DFT results

When the nitrogen-on-oxygen substitutional defect in InGaZnO4 (amorphous, 3 K/ps cooling) (original site bonds O–Ga 1.82 Å, O–Zn 1.91 Å, O–In 2.07 Å, E_F = E_CBM, chemical potentials from ½N2 and ½O2) is calculated with DFT-HSE06 (remark: a learned potential made the glass; not checked against measurements, and a related check on crystals missed; one site in one model), the defect formation energy, q = +1 is 5.30 eV and the defect formation energy, q = -1 is 4.07 eV.

When SiH2N(CH3)2 adspecies on the Si termination of Mo3Si(110) is calculated with rev-vdW-DF2 (remark: this method missed its lab check), the energy of formation from CH4(g), NH3(g), SiH4(g) and H2(g) is -0.31 eV.

We ran rev-vdW-DF2 on CH3C(C)C(C)CH3* on Ru(0001) (remark: this method missed its lab check) and found that its formation energy ΔE_f with respect to gaseous CH4 and H2 is 4.16 eV.

When interstitial O2 in amorphous In-Zn-O (In:Zn = 5:1) (at the edge of a void, where it stays an S = 1 O2 molecule at net charge 0, neither O attached to a metal, electron chemical potential at the CBM, O2 gas reservoir) is calculated with DFT-r2SCAN (remark: a learned potential made the glass; not checked against measurements, and a related check on crystals missed; without dispersion; one site in one model; in a larger cell the conduction band may take its electrons), the defect formation energy, q = -1 is 0.44 eV.

When adsorbed CHC on the aluminum-terminated (001) surface of θ-phase CuAl2 precovered by 13.7 oxygen atoms per square nanometer (supercell area of 1.46 nm²) is calculated with rev-vdW-DF2 (remark: this method missed its lab check on clean surfaces; the surface itself rearranges; the layer rearranges into a lower form than its reference; the layer has a lower arrangement that the search missed; may include a further rebuilding of the surface), the formation energy ΔE_f with respect to gaseous CH4 and H2 is 3.25 eV and the shift in adsorption energy vs. the clean surface (positive if weaker) is -0.01 eV.

When a-InGaZnO (In:Ga:Zn = 3:2:1) with one O atom replaced by Cl (mean over sites, Fermi level at the conduction band minimum, against ½Cl2 and ½O2) is calculated with HSE06 (relaxed in HSE06) (remark: a learned potential made the glass; not checked against measurements), the defect formation energy, q = +1 is 1.82 eV.

When an interface-adjacent O vacancy for o-Hf0.5Zr0.5O2(100) on a-SiO2 (0.6 Å into the amorphous SiO2 from interface 1, at a site bonded to 1 Hf + 1 Si, Fermi level at the VBM of orthorhombic Hf0.5Zr0.5O2, against O2 molecules) is calculated with HISS (remark: one site in one model; not checked against measurements), the formation energy (q = +1) is 1.97 eV and the formation energy (q = 0) is 5.48 eV.

We ran HISS on a-InGaZnO (In:Ga:Zn = 2:1:1) with one O atom replaced by N (O position with first-shell Ga at 1.83, 1.88 Å and In at 2.12 Å in the undefected host, E_F at the CB minimum, (1/2)N2 and (1/2)O2 as energy references) (remark: a learned potential made the glass; not checked against measurements, and a related check on crystals missed; one site in one model) and found that its defect formation energy, q = +1 is 5.94 eV and its defect formation energy, q = -1 is 3.80 eV.

We ran RPBE//rev-vdW-DF2 on SiHCl adsorbed on Rh(211) (remark: the same calculation in rev-vdW-DF2 missed its lab check; some starts fell apart, so it may be short-lived) and found that its ΔE_form with SiH4, HCl and H2 gases as the energy reference is -2.16 eV.

When a C vacancy near the SiO2/4H-SiC interface, with SiO2 on both polar faces (5.8 Å into the 4H-SiC from interface 2, the C face, (000-1), of 4H-SiC against SiO2, at a site bonded to 4 Si, Fermi level at the VBM of 4H-SiC, against graphite) is calculated with DFT-HSE06 (remark: one site in one model; not checked against measurements), the formation energy (q = +2) is 1.65 eV, the formation energy (q = +1) is 3.24 eV, the formation energy (q = 0) is 4.92 eV, the formation energy (q = -1) is 7.65 eV and the formation energy (q = -2) is 10.31 eV.

We ran RPBE//rev-vdW-DF2 on Si2 adspecies on the Si termination of NiSi2(111) (remark: the same calculation in rev-vdW-DF2 missed its lab check; an adsorbate's atoms are at most weakly bonded to each other; some starts fell apart, so it may be short-lived) and found that its formation energy ΔE_f with respect to gaseous SiH4 and H2 is 0.89 eV.

We ran DFT-HSE06 on fluorine interstitial defect in amorphous In-Ga-Zn oxide of metal composition In:Ga:Zn = 5:1:3 (site occupied as fluoride at defect charge -1, F bound 2.12 Å from In and 2.12 Å from Zn, electron chemical potential at the CBM, ½F2 reference state) (remark: a learned potential made the glass; not checked against measurements; one site in one model) and found that its defect formation energy, q = -1 is -3.43 eV.

When MoCp2 adsorbed on Mo/N-terminated β-Mo2N(001) is calculated with RPBE//rev-vdW-DF2 (remark: the same calculation in rev-vdW-DF2 missed its lab check), the formation energy referenced to solid Mo and gas-phase CH4 and H2 is 12.49 eV.

When Al(CH3)Cl* on Mo(321) is calculated with rev-vdW-DF2 (remark: this method missed its lab check; some starts fell apart, so it may be short-lived), the E_f (vs. Al(s), CH4(g), HCl(g), H2(g)) is -2.79 eV.

We ran r²SCAN+rVV10//rev-vdW-DF2 on MoF adsorbed on the F-precovered (12.1 nm⁻²), Si-terminated (112) surface of tetragonal MoSi2 (supercell area of 1.24 nm²) (remark: the same calculation in rev-vdW-DF2 missed its lab check on clean surfaces; the surface itself rearranges; may include a further rebuilding of the surface) and found that its formation energy referenced to solid Mo and gas-phase HF and H2 is -0.44 eV.

When fluorine interstitial defect in a-In-Zn-O, In/Zn = 2/1 (site where it relaxes to a fluoride ion in charge state -1, F coordinated to two In atoms at 2.19 and 2.22 Å, E_F at the CBM, relative to ½F2) is calculated with HISS (remark: a learned potential made the glass; not checked against measurements; one site in one model), the defect formation energy, q = -1 is -3.44 eV.